DFT results

[optB88-vdW on rev-vdW-DF2 geometries] ZrO2(001) (monoclinic, clean surface), ordered monolayer of the thiol C4H10S (R-SH → RS* + H*, R = butyl, H* on a surface anion) (remark: this kind of calculation missed its lab check): grafting density σ with the lower energy per molecule (tested at 2.48 and 3.73) = 2.48 molecules/nm²
[DFT (r2SCAN)] amorphous oxide with a metal composition of In:Ga:Zn = 3:1:1, In atom (neighbours O at 2.09, 2.11, 2.15 and 2.21 Å; nearest metal In at 3.15 Å; 2.01 Å from the defect) with the most spin in its sphere at an O vacancy with one H 3.0 Å away (charge 0; as H on metal; the missing O was bonded to 2 In, 1 Ga and 1 Zn; the metals nearest to the vacant site are In at 2.0 Å, In at 2.1 Å, In at 2.5 Å, Zn at 2.6 Å and Ga at 3.2 Å) (remark: not checked against measurements; a learned potential made the glass; this method's Ga and In couplings were 30 to 70% too small in two measured radicals; the isotropic part lacks core polarization; this form is never the stable one in HSE06): Fermi contact term for ¹¹⁵In = 2420 MHz, ¹¹⁵In hyperfine interaction along the principal axis of weakest coupling = 2350 MHz, A_mid(¹¹⁵In) (hyperfine principal value of intermediate magnitude) = 2354 MHz, strongest principal hyperfine coupling to the indium-115 nucleus = 2557 MHz